DFT results

Mo2GaMnCoLi3O8 (space group P2) was studied in r2SCAN+U, where its computed least direct gap equals 2.42 eV.